First-principles data

Formula; Method; Minimum adsorbate–surface Ti–Si distance [Å]; Shortest bond from adsorbate Ti to surface Ti [Å]; Minimum adsorbate–surface C–Si distance [Å]; Minimum adsorbate–surface C–Ti distance [Å]; Maximum Ti-C bond length within the adsorbate [Å]; Maximum C-H bond length within the adsorbate [Å]
Ti(CH2)(CH3) adsorbed on the Si-terminated C54 TiSi2(111) surface; rev-vdW-DF2; 2.56; 2.61; 1.85; 2.42; 2.25; 1.11